r²SCAN run on amorphous InGaZnO4 (cooled at 3 K/ps), O atom (bonded to 2 In, 1 Ga and 1 Zn; 2.74 Å from the defect) at an O vacancy (charge 0; the missing O was bonded to 1 In, 1 Ga and 1 Zn; nearest metals Ga at 1.5 Å, Zn at 1.8 Å, In at 1.8 Å, In at 3.4 Å and Zn at 3.4 Å) (remark: not checked against measurements; a learned potential made the glass; with the core hole its sign may differ) finished: O 1s BE shift (initial state only) vs. mean O BE of the defect-free film = 0.28 eV, initial-state ΔBE(O 1s) vs. the same atom without the defect = 0.21 eV
r2SCAN+rVV10 run on a free-standing (010) film of 4 cation layers cut from polar orthorhombic (Pca21) Hf0.5Zr0.5O2, polar axis c, Hf and Zr in alternate planes, bare (remark: not checked against measurements) finished: interlayer separation Δz between cation planes 1 and 2 (plane 1 at the surface, two-face average) = 2.256 angstrom, interlayer separation Δz between cation planes 2 and 3 (plane 1 at the surface, two-face average) = 2.708 angstrom
transition-state theory on r2SCAN+rVV10 run on bare (0001) face of ruthenium, reaction Hf(NMe2)4 → Hf(NMe2)3* + NMe2* (Hf(NMe2)4 = tetrakis(dimethylamido)hafnium) at a full inhibitor layer of methanesulfonic acid (bound by MeSO3H → CH3SO3* + ½ H2; 5.7 per nm²), less one molecule per cell,, 1.57 nm² surface unit cell, gas-phase pressure of 10 Pa (remark: not checked against measurements; from a constrained structure, not a true saddle; the final products' energy is unknown; with estimated vibrations) finished: log10(r_net / s⁻¹) per site at 150 °C, competing reactions neglected = -47.3, log10(r_net / s⁻¹) per site at 250 °C, competing reactions neglected = -39.6, log10(r_net / s⁻¹) per site at 350 °C, competing reactions neglected = -34.3
transition-state theory on ωB97M-V//r2SCAN+rVV10 run on α-cristobalite SiO₂(101) terminated by 4.9 non-geminal single silanol groups per nm², reaction Mo(CO)6 → Mo(CO)5* + CO (neutral ligand's displacement), A = 1.63 nm² per surface cell (remark: not checked against measurements) finished: log₁₀ of the rate of crossing the barrier from the gas, per free site, in s⁻¹, at p = 1 Torr and T = 100 °C = -9.9, log₁₀ of the rate of crossing the barrier from the gas, per free site, in s⁻¹, at p = 1 Torr and T = 200 °C = -7.6, log₁₀ of the rate of crossing the barrier from the gas, per free site, in s⁻¹, at p = 1 Torr and T = 300 °C = -6.1, log₁₀ of the rate of crossing the barrier from the gas, per free site, in s⁻¹, at p = 1 Torr and T = 400 °C = -5.0, log₁₀ of the first-order rate constant for reaction from the adsorbed state, in s⁻¹, at 100 °C = -4.9, log₁₀ of the first-order rate constant for reaction from the adsorbed state, in s⁻¹, at 200 °C = -1.1
rev-vdW-DF2//r2SCAN+rVV10 run on a-HfO₂ with an OH site density of 6.7 sites/nm², reaction O-H* + MoCl5 → O-MoCl4* + HCl, A = 1.19 nm² per cell (remark: r2SCAN+rVV10 missed its lab check on barriers; one patch of a glass that a learned potential made; the saddle may be that of another motion) finished: ΔE‡ relative to the separated reactants = -1.63 eV
ωB97M(2)//PBE0-D3(BJ) run on gas-phase reaction Ti(CH2SiMe3)Cl3 → TiCl3 + CH2SiMe3 finished: bond dissociation energy at 298 K (as an enthalpy) = 241.9 kJ mol⁻¹
TASK on r2SCAN geometries run on heavily germanium-doped ZnO (P63mc, 2.78% of the zinc replaced, 1.2×10²¹ dopant atoms/cm³), regularly spaced neutral dopants, constrained to the pristine r2SCAN cell, no SO coupling (remark: the same calculation in HSE06 missed its lab check; the Fermi level is uncertain) finished: εF − εv = 3.427 eV, upward shift of the absorption onset energy = 1.579 eV
a mean-field microkinetic model on r2SCAN+rVV10//rev-vdW-DF2 (worse than guessing on published processes) run on thermal ALD of MoSi2 on Si-terminated tetragonal MoSi2(112) from Mo((CH3)3CN)2(N(CH3)2)2, then Si2H6, doses: 10 Pa for 2 s then 100 Pa for 10 s, with 5 s purges (remark: this model missed its lab check; growth from the precursor alone may be false; the model has no sink for the precursor's carbon, so any that stays limits growth; saturation is unsure, as dense layers rebuild the surface; no growth of MoSi2, with solid Si3N4 favoured; that may be false, as this functional puts deposition too far uphill; the precursor alone deposits more if its residues can form a compound; not yet steady) finished: net Mo atom uptake per ALD cycle at 300 °C = 0.00 atoms/nm², net Si atom uptake per ALD cycle at 300 °C = 0.0084 atoms/nm²
ωB97M-V//r2SCAN+rVV10 run on pyridine adsorbed on Si(100)-(2×1), with one NH2 and one H on each dimer, and every NH2 on the same side of the row, coverage 0.85 per nm², intact (remark: not checked against measurements) finished: electronic adsorption energy ΔE_ads, exothermic negative = -0.55 eV
PBE0-D3(BJ) on r2SCAN+rVV10 geometries run on B/P co-doped amorphous silica (3 B and 2 P per 14 Si, Si₂₈B₆P₄O₇₅ supercell), reaction P-O + H2 → P-H + H-O of one molecule with one P-O bond, for one 1.56 Å bond taken as typical, with O (linking 1 P and 1 Si at 147°) displaced from the attacked P (4-fold coordinated by O) (remark: the glass is a bond-switching model) finished: calculated electronic gap of the cell at k = 0 before the gas molecule enters = 7.63 eV, calculated Eg(Γ) of the cell in the reactant complex = 7.70 eV, calculated Eg(Γ) of the product cell = 7.66 eV
transition-state theory on ωB97M-V//r2SCAN+rVV10 with a CCSD(T) cluster correction run on β-phase Si₃N₄(0001) with mixed surface termination, 6.0 NH₂ plus 6.0 NH per nm², etch step (*N)2(*NH)Si(NH2) + COF2(g) → (*N)2(*NH)SiF + NH2(COF)(g) (COF2 replacing NH2), surface area of 1.50 nm² per cell (remark: r2SCAN+rVV10 missed its lab check on barriers; a barrierless path may exist) finished: log10 of the rate per vacant site in s⁻¹ for barrier crossing from the gas phase, 1 Torr and 25 °C = -5.2, log10 of the rate per vacant site in s⁻¹ for barrier crossing from the gas phase, 1 Torr and 250 °C = -2.9, log10 of the rate per vacant site in s⁻¹ for barrier crossing from the gas phase, 1 Torr and 600 °C = -1.6, log10 of the first-order rate constant in s⁻¹ for reaction of the adsorbed reactant at 25 °C = 0.5, log10 of the first-order rate constant in s⁻¹ for reaction of the adsorbed reactant at 250 °C = 5.6, log10 of the first-order rate constant in s⁻¹ for reaction of the adsorbed reactant at 600 °C = 8.3
LAK on r2SCAN geometries run on amorphous In-Zn oxide (In:Zn = 1:1), In atom (bonded to 5 O at 2.07 to 2.30 Å), defect-free, quenched sample 4 (remark: such values missed their lab check, which had only other elements; a learned potential made the glass; the sign means little, as η is near 1) finished: ¹¹⁵In nuclear quadrupole coupling constant (C_Q) = -200 MHz
r2SCAN with spin–orbit coupling run on orthorhombic titanium palladium germanide TiPdGe (space group Pnma), structure optimized with r2SCAN, axes chosen so that c > a > b (remark: its Fermi surface is small, so slight doping could change this greatly) finished: resistivity–mean free path product for transport along a, constant-λ approximation = 195 ×10⁻¹⁶ Ω m², resistivity–mean free path product for transport along b, constant-λ approximation = 132 ×10⁻¹⁶ Ω m², ρλ along the c axis at constant λ = 181 ×10⁻¹⁶ Ω m², resistivity scaling figure of merit ρλ (constant-λ approximation, from orientation-averaged σ) = 164 ×10⁻¹⁶ Ω m²
RPBE//rev-vdW-DF2 run on BHBr2 adsorbed on Mo(321) (remark: the same calculation in rev-vdW-DF2 missed its lab check) finished: adsorbate binding energy (negative = attractive) = -1.84 eV, ΔE_form with HBr, BH₃ and H₂ gases as the energy reference = -3.27 eV
HSE run on zincblende aluminum monophosphide, W at the Al position (W_Al), +1 charge state with 2 unpaired e⁻ finished: d(W–P) for the 4 closest P atoms = 2.37 angstrom, harmonic tungsten–phosphorus stretch constant for the 4 closest phosphorus atoms = 10.8 eV/Å²
B2GP-PLYP-D3(BJ)//ωB97X-D3(BJ) run on gas-phase dissociation SnH2(iPr) → SnH2 + iPr (remark: not checked against measurements) finished: ΔE_diss(0 K) = 1.40 eV